With r2SCAN, we obtain for Si in P4₃2₁2 a highest zone-center phonon frequency of the computed cell of 506.7 cm^-1. With SevenNet-0 (machine-learned potential), we obtain for Cu₂SiTe₃ in Cm a highest zone-center phonon frequency of the computed cell of 330.8 cm^-1.